First-principles data

Crystal, Space group, System, Theory, Remark, Result
Nb₃Rh, Pm3̄n, "rhodium-site molybdenum (Mo(Rh)), 1 in every 8 substituted", DFT-r2SCAN, -, electronic density of states near the Fermi level (within about 0.4 eV) 0.785 states/eV per atom
HfZr5Al6, C2/m, middle pair, DFT-r2SCAN, -, electronic density of states near the Fermi level (within about 0.4 eV) 0.686 states/eV per atom; pairwise interaction energy ΔE_int (positive = repulsive) -0.007 eV
Ag2GeTe3, Cm, "neutral Te-on-Ge antisite, 30-atom cell", DFT (LDA), -, electronic density of states near the Fermi level (within about 0.4 eV) 0.234 states/eV per atom
Mg₃Y₃AgCuZn, P3, "zinc-site indium (In(Zn)), 1 in every 6 substituted", HSE03, -, electronic density of states near the Fermi level (within about 0.4 eV) 0.715 states/eV per atom
RhCuAl2, Cmme, -, DFT (LDA), -, electronic density of states near the Fermi level (within about 0.4 eV) 0.116 states/eV per atom
TiNb₃Al₆Pt₆, Pmm2, -, r²SCAN+D3(BJ), -, "electronic density of states near the Fermi level (within about 0.4 eV) 0.591 states/eV per atom; E_mix (ref. Nb₂Al₃Pt₃ and Ti₂Al₃Pt₃, both Pmmn) -10.50 meV atom⁻¹"
Pd₂CuAl₃, P3̄m1, "neutral vacancy on the aluminum sublattice (V(Al)) (14-fold site), simulation box of 36 atoms", DFT-r2SCAN, -, electronic density of states near the Fermi level (within about 0.4 eV) 0.240 states/eV per atom
NbGe2, P3212, "V substituting for Nb, 1 in 9", r²SCAN+SOC, -, electronic density of states near the Fermi level (within about 0.4 eV) 0.350 states/eV per atom
rock-salt hafnium carbide, Fm3̄m, "hafnium-site cadmium (Cd(Hf)), 1 in every 16 substituted", TPSS, -, electronic density of states near the Fermi level (within about 0.4 eV) 0.222 states/eV per atom
Zr₅N₅O₂, C2/m, "neutral vacancy on the oxygen sublattice (V(O)), simulation box of 36 atoms", MGGAC, -, electronic density of states near the Fermi level (within about 0.4 eV) 0.147 states/eV per atom
Hf₄CuSi, P4/mcc, "hafnium-site yttrium (Y(Hf)), 1 in every 16 substituted", DFT-r2SCAN, -, electronic density of states near the Fermi level (within about 0.4 eV) 0.889 states/eV per atom
Y2Pt5Si2, P4/mmm, -, DFT-HSE06, -, electronic density of states near the Fermi level (within about 0.4 eV) 0.307 states/eV per atom
PtPd₅Cu₆, C2/m, "copper-site silver (Ag(Cu)) (next to 6 Pd and 2 Pt), 1 in every 18 substituted", DFT-HSE06, -, electronic density of states near the Fermi level (within about 0.4 eV) 0.504 states/eV per atom
Hf₂Mn₃Ga, R3̄m, -, DFT-r2SCAN, -, electronic density of states near the Fermi level (within about 0.4 eV) 0.933 states/eV per atom
PdTe2, P-3m1, -, rMS-RPBEl, -, electronic density of states near the Fermi level (within about 0.4 eV) 0.450 states/eV per atom
ScTaAl₄, F4̄3m, "scandium-site hafnium (Hf(Sc)), 1 in every 4 substituted", DFT-HSE06, -, electronic density of states near the Fermi level (within about 0.4 eV) 0.233 states/eV per atom
Y10In3Te3, P-62m, "Br substituting for Te, 1 in 6", DFT-PBEsol, -, electronic density of states near the Fermi level (within about 0.4 eV) 0.810 states/eV per atom
Mg₃HfPd₄, P4/mmm, "neutral magnesium antisite on the palladium site (Mg(Pd)) (next to 8 Mg and 6 Pd), simulation box of 32 atoms", r²SCAN+rVV10, -, electronic density of states near the Fermi level (within about 0.4 eV) 0.435 states/eV per atom
Ba₂AuSb, P4/mmm, -, revTPSS, -, electronic density of states near the Fermi level (within about 0.4 eV) 0.376 states/eV per atom
AuSn4Sb3, Pmn21, -, vdW-DF2, -, electronic density of states near the Fermi level (within about 0.4 eV) 0.231 states/eV per atom
D019 MoIr₃, -, "molybdenum-site strontium (Sr(Mo)), 1 in every 6 substituted", vdW-DF-C09, -, electronic density of states near the Fermi level (within about 0.4 eV) 0.561 states/eV per atom
Ti₂RuAl₃, P6₃/mmc, "neutral hydrogen in an interstitial position (Hᵢ), simulation box of 36 atoms", DFT-r2SCAN, -, electronic density of states near the Fermi level (within about 0.4 eV) 0.801 states/eV per atom
TiIr₂Ga, P4/mmm, "neutral titanium antisite on the iridium site (Ti(Ir)), simulation box of 32 atoms", DFT-r2SCAN, -, electronic density of states near the Fermi level (within about 0.4 eV) 0.468 states/eV per atom
D022 tantalum trialuminide, -, "tantalum-site iridium (Ir(Ta)), 1 in every 9 substituted", vdW-DF-C09, -, electronic density of states near the Fermi level (within about 0.4 eV) 0.235 states/eV per atom
SrIn₅, F4̄3m, "neutral native indium interstitial (Inᵢ), simulation box of 24 atoms", DFT-HSE06, -, electronic density of states near the Fermi level (within about 0.4 eV) 0.415 states/eV per atom
MgHf₅Ir₆, Immm, -, HSEsol, -, electronic density of states near the Fermi level (within about 0.4 eV) 0.386 states/eV per atom
Sc₄SbTe₃S, Cm, -, DFT-PBEsol, -, "electronic density of states near the Fermi level (within about 0.4 eV) 0.320 states/eV per atom; E_mix (ref. Sc₄SbTe₄ and Sc₄SbS₄, both C2/m) 14.19 meV atom⁻¹"
ZrMnFeP₂, I4̄m2, "neutral phosphorus antisite on the manganese site (P(Mn)), simulation box of 25 atoms", DFT-r2SCAN, -, electronic density of states near the Fermi level (within about 0.4 eV) 0.502 states/eV per atom
Ba₃Pd₇In₂, C2/m, "indium-site lead (Pb(In)), 1 in every 6 substituted", DFT-r2SCAN, -, electronic density of states near the Fermi level (within about 0.4 eV) 0.407 states/eV per atom
AlB2-type chromium diboride, P6/mmm, "chromium-site rhenium (Re(Cr)), 1 in every 8 substituted", DFT-PBEsol, -, electronic density of states near the Fermi level (within about 0.4 eV) 0.656 states/eV per atom; spin polarization around the Fermi energy 44.04 %; net spin magnetic moment per cell 7.902 μ_B; maximum local spin moment 1.110 μ_B
V₄CrFe₃, P4/mmm, -, DFT-r2SCAN, doubtful, electronic density of states near the Fermi level (within about 0.4 eV) 0.800 states/eV per atom; spin polarization around the Fermi energy 25.99 %; maximum local spin moment 1.911 μ_B
Ta3Nb2VC6, P3m1, -, r²SCAN+SOC, -, electronic density of states near the Fermi level (within about 0.4 eV) 0.356 states/eV per atom